Computed values

[PBEsol on r2SCAN geometries] purple plague (AuAl2) (space group Fm-3m, cubic), In replacing Al (In_Al) (remark: not checked against measurements): solution energy of In relative to bulk In and bulk Al = 0.62 eV
[PBEsol on r2SCAN geometries] niobium (Nb) (space group Im-3m, cubic), substitutional K dopant (K_Nb) (remark: not checked against measurements): dissolution energy of K, referenced to bulk K = 5.41 eV